Simulation summary

At the r2SCAN level, cementite-type Fe₃B shows a formation energy from the elements of -0.17 eV/atom.
At the HSE06 level, V₄Ni₂O₉ [Cc] shows a formation energy from the elements of -2.34 eV/atom.
According to r2SCAN, Li6V2O7 [P-1] has a formation energy from the elements of -2.42 eV/atom.
At the r2SCAN level, Ag₂SrSiS₄ [I-42m] shows a formation energy from the elements of -1.02 eV/atom.
According to PBEsol, Ga₂RuY [Pnma] has a formation energy from the elements of -0.59 eV/atom.
At the r2SCAN+rVV10 level, ZrY₃O₆ [R-3] shows a formation energy from the elements of -3.73 eV/atom.
According to r2SCAN, SnBeAg₂Se₄ [I-4] has a formation energy from the elements of -0.45 eV/atom.
According to r2SCAN, Al₂Zn₃Ag₄ [P-1] has a formation energy from the elements of -0.04 eV/atom.
At the r2SCAN level, BiCd4O(BO3)3 [Cm] shows a formation energy from the elements of -1.87 eV/atom.
According to r2SCAN, BaRh2Ga2 [Fddd] has a formation energy from the elements of -0.75 eV/atom.
According to r2SCAN+rVV10, Bi₄P₃S [Pm] has a formation energy from the elements of 0.02 eV/atom.
According to r2SCAN+rVV10, Te2O5 [P21] has a formation energy from the elements of -1.06 eV/atom.
At the r2SCAN level, ZnLa₂O₄ [P4₂/ncm] shows a formation energy from the elements of -3.04 eV/atom.
According to r2SCAN, Ni₄Zr₃As₄ [Pm] has a formation energy from the elements of -0.85 eV/atom.
According to r2SCAN+rVV10, CdZnTeS [R3m] has a formation energy from the elements of -0.67 eV/atom.
At the r2SCAN level, Cr₃Se₈ [R-3] shows a formation energy from the elements of -0.54 eV/atom.